Calculated properties

r²SCAN run on NaPd3O4 [Pm-3n] finished: computed band gap = 0.0 eV
HSE run on orthorhombic cesium thallium chloride (Cs3Tl2Cl5) [Cmmm] finished: computed direct gap Eg^dir = 4.24 eV
PBEsol+DMFT at 600 K run on orthorhombic Co3F4O [Cmcm], double counting: following, kelvin: 600 finished: proportion of states on the magnetic ions at the poorer edge of the DMFT band gap, defined as 0 if the gap is absent or set by a broad band = 0.0 %, mean long-time local moment on cobalt in dynamical mean-field theory = 2.9 Bohr magnetons
r²SCAN+U run on Ba2SmFe3O8 [P4/mmm] finished: atomic volume = 13 Å³ per atom
r²SCAN run on trigonal intermetallic FeCoPt [P-3m1] finished: atomic volume = 13 Å³ per atom
GGA-PBEsol run on SrCuF4 [I4/mcm] finished: computed band gap = 1.4 eV
r²SCAN run on TiCrB8 [Pmmm] finished: atomic volume = 8 Å³ per atom
r²SCAN+rVV10 run on rhombohedral nickel manganese vanadium oxide (Ni2Mn3V3O12) [R3] finished: atomic volume = 10 Å³ per atom